Calculated properties

At the DFT-r2SCAN level, Ga6PAs5 (P3m1) shows a hole mass (harmonic mean over directions) of 0.166 m_e.
According to SevenNet-0 (machine-learned potential), Pb2Ge3Si3 (Amm2) (remark: doubtful: it relaxed to a cell whose proportions differ from the given one's by over 8%) has a bulk modulus of 52 GPa.
According to DFT-r2SCAN, Cu2ZrP2 (P-3m1) (+4.5% uniaxial deformation along [0001]) (remark: without LO-TO splitting) has a top optical phonon of 327 cm-1.
According to PBEsol+D3(BJ), YTeF (P6_3mc) has a volume of 22.6 Å³/atom.
At the DFT (LDA) level, Zn5S4Te (Imm2) shows a mean electron mass of 0.14 m_e.
At the DFT-PBEsol level, Ag2ScAlO4 (P-3m1) (superlattice with 1/1 periodicity) (remark: doubtful: two programs disagree under PBEsol) shows a lattice thermal conductivity along the c axis at 300 K of 22.00 W/(m K).
According to DFT-r2SCAN, BaYAgTe3 (Cmcm) has a static permittivity of 16.2.
According to DFT-HSE06, Ag2Au (I4/mmm) (+3% biaxial strain in the (001) plane) has a volume of 17.9 Å³/atom.